Calculated properties

formula	symmetry	system	method	remark	energy barrier to diffusion parallel to the (001) plane uncorrected for zero-point vibrations [eV]	diffusion barrier in the (001) plane with r2SCAN zero-point correction [eV]
Ta2N	P-31m	Br migration by the interstitial mechanism	PBEsol on rescaled r2SCAN geometries	not checked against measurements; the lowest interstitial has a host atom off its site, which may take a high barrier to reach; in the undisturbed crystal it would dissolve less, bind to vacancies more strongly and perhaps move faster; the small cell strains the interstitial, raising its energy; the small cell strains the saddle, raising its energy; reaching this path from the most stable site may cost more	0.53	0.52